DFT results

La6CP2S3 (space group C2/m) / r2SCAN+rVV10 / permittivity at 633 nm (ε1): 5.3 / permittivity at 633 nm (ε2): 2.3
LiPaU2S4 (space group P2/m) / r2SCAN / largest spin moment within a sphere: 2.40 μB